DFT results

| Compound | Case | Functional | Remark | log10[k_des,mol (s⁻¹)] at 150 °C |
|---|---|---|---|---|
| amorphous SiO₂ surface bearing 4.1 OH groups per nm² | (cyclopentadienyl)tris(dimethylamido)hafnium adsorbed on a full inhibitor layer of methanesulfonic acid (bound by MeSO3H + OH* → CH3SO3* + H2O; 3.4 per nm²), less one molecule per cell,, 1.45 nm² cell | transition-state theory on rev-vdW-DF2//r²SCAN+rVV10 | not checked against measurements; one patch of a glass that a learned potential made; the slab has a lower form; with estimated vibrations | 12.2 |